We ran GGA-PBEsol on ordered Si0.5Ge0.5 (P-3m1) and found that its bulk modulus is 81 GPa.

When LiMg2Zn (Fm-3m) is calculated with MACE-MPA-0 (machine-learned potential), the bulk modulus is 34 GPa.

When Ge2Si (P3m1) is calculated with GGA-PBEsol, the bulk modulus is 72 GPa.

We ran GGA-PBEsol on MnFePdNi5 (Immm) and found that its bulk modulus is 211 GPa.

We ran GGA-PBEsol on Ba2ZrPbO6 (Fm-3m) and found that its bulk modulus is 142 GPa.

We ran SevenNet-l3i5 (machine-learned potential) on PtNi3Pd2Si2 (Pm) and found that its bulk modulus is 180 GPa.

When CaCdF4 (Cmmm) is calculated with SevenNet-l3i5 (machine-learned potential), the bulk modulus is 70 GPa.

We ran revPBE+D3(BJ) on ZnTe (F-43m) and found that its bulk modulus is 51 GPa. Experiment gives it a bulk modulus of 50 GPa.

When AgHF2 (R-3m) is calculated with GGA-PBE, the bulk modulus is 37 GPa.

We ran MACE-MPA-0 (machine-learned potential) on Li2Ni2CS (P4mm) and found that its bulk modulus is 74 GPa.

When Zr3CN2 (C2/m) is calculated with MACE-MPA-0 (machine-learned potential), the bulk modulus is 253 GPa.

When Al2PBi (P3m1) is calculated with GGA-PBEsol, the bulk modulus is 56 GPa.

We ran MACE-MPA-0 (machine-learned potential) on Mg3Cd2Zn3O8 (P3m1) and found that its bulk modulus is 105 GPa.

When In6P2As3Sb (Cm) is calculated with PET-OMAD-S (machine-learned potential), the bulk modulus is 54 GPa.

We ran MACE-MPA-0 (machine-learned potential) on SrTaNb2O6 (Amm2) and found that its bulk modulus is 139 GPa.

We ran GGA-PBEsol on GaAlNP (P3m1) and found that its bulk modulus is 118 GPa.